c-CH(SiI)CHCHCHCH adsorbed on HfSi(210) with Si termination (cell axes b < c < a)
functional: rev-vdW-DF2
remark: some starts fell apart, so it may be short-lived
minimum adsorbate–surface I–Hf distance: 2.94 angstrom
d_min(Si_ads-Si_surf): 2.35 angstrom
minimum adsorbate–surface Si–Hf distance: 2.59 angstrom
minimum adsorbate–surface C–Hf distance: 2.75 angstrom
iodine–silicon bond length in the adsorbate: 2.81 angstrom
silicon–carbon bond length in the adsorbate: 1.98 angstrom